Simulation summary

Within GGA-PBEsol, MoAgO3 in Pm-3m, cubic is found to have a calculated density of 7.19 g/cm³ and a D(E_F) of 0.23 per eV per atom. Within GGA-PBEsol, ZnPtGe in Pnma, orthorhombic is found to have a calculated density of 10.75 g/cm³ and a D(E_F) of 0.40 per eV per atom. cesium zirconium iodide (Cs2ZrI6) in P6_3mc, hexagonal was studied in r²SCAN+rVV10, where its calculated density equals 4.78 g/cm³, its decomposition energy (negative if stable) equals 8 meV per atom and its cohesive energy (E_coh) equals 3.27 eV per atom. Within r²SCAN, RbNaZn2Bi2 in P-3m1 is found to have a calculated density of 5.81 g/cm³, a decomposition energy (negative if stable) of 6 meV per atom, a cohesive energy (E_coh) of 1.88 eV per atom and a D(E_F) of 0.01 per eV per atom. Pb2OBr2 in Ibam, orthorhombic was studied in r²SCAN+rVV10, where its calculated density equals 7.12 g/cm³, its decomposition energy (negative if stable) equals 28 meV per atom and its cohesive energy (E_coh) equals 3.58 eV per atom. silver tricyanomethanide (AgC4N3) in Fdd2, orthorhombic was studied in r²SCAN, where its calculated density equals 2.51 g/cm³, its decomposition energy (negative if stable) equals 515 meV per atom and its cohesive energy (E_coh) equals 5.45 eV per atom. thallium indium disulfide (TlInS2) in C2/c, monoclinic was studied in r²SCAN+rVV10, where its calculated density equals 5.90 g/cm³, its decomposition energy (negative if stable) equals 35 meV per atom and its cohesive energy (E_coh) equals 3.47 eV per atom. Sn2Tc in I4/mcm, tetragonal was studied in GGA-PBE, where its calculated density equals 9.12 g/cm³, its decomposition energy (negative if stable) equals -12 meV per atom, its cohesive energy (E_coh) equals 4.43 eV per atom and its D(E_F) equals 0.61 per eV per atom. CuKTe2 in P4/nmm, tetragonal was studied in r²SCAN, where its calculated density equals 5.02 g/cm³, its decomposition energy (negative if stable) equals 16 meV per atom, its cohesive energy (E_coh) equals 2.89 eV per atom and its D(E_F) equals 0.40 per eV per atom. Tl2Pd3Se2 in R-3m, rhombohedral was studied in r²SCAN, where its calculated density equals 9.88 g/cm³, its decomposition energy (negative if stable) equals -18 meV per atom, its cohesive energy (E_coh) equals 3.47 eV per atom and its D(E_F) equals 0.50 per eV per atom. LiBiSeS in Cmc21 was studied in r²SCAN+D4, where its calculated density equals 5.52 g/cm³. LiCs2PS4 in Imm2, orthorhombic was studied in r²SCAN, where its calculated density equals 2.92 g/cm³, its decomposition energy (negative if stable) equals 10 meV per atom and its cohesive energy (E_coh) equals 3.47 eV per atom.